Calculated properties

r²SCAN gives Pd7PtB4 (space group Cm, #8) an average distance from Pd to its 3 nearest neighbors of 2.128 Å and an average distance from Pt to its 3 nearest neighbors of 2.085 Å.
r²SCAN gives Pd3Pt5B4 (space group Cm, #8) an average distance from Pd to its 3 nearest neighbors of 2.172 Å and an average distance from Pt to its 3 nearest neighbors of 2.127 Å.